Simulation summary

With r2SCAN+rVV10, we obtain for polar orthorhombic (Pca21) ZrO2 with Co on 9.38% of the cation sites and compensating vacancies on 4.69% of the O sites (stress-free, one quasi-random Zr29Co3O61 cell) an average Bader charge of Co of 1.37 e, an average Bader charge of Zr of 2.68 e and an average Bader charge of O of -1.34 e.